* bare RuAl(110), surface Ru atom (bonded to 6 Al and 4 Ru, and to O of the adsorbate; 0.1 Å above the adsorbate-free surface's top heavy atom) beside intact adsorbed iPrOH, coverage 1.00 per nm²: r2SCAN ΔSCF on r2SCAN+rVV10 geometries (remark: its lab check passed, but had no case like this) ΔBE(Ru 3d5/2) vs. the substrate peak 0.13 eV, initial-state component of the Ru 3d5/2 binding energy shift with respect to the substrate line 0.27 eV, final-state relaxation term in BE(Ru 3d5/2) − BE(substrate Ru 3d5/2) -0.14 eV